DFT results

Within DFT (r2SCAN), LaTa<sub>2</sub>Ru<sub>3</sub> (P4/mmm, #123) is found to have a volume of 17.9 Å³ per atom.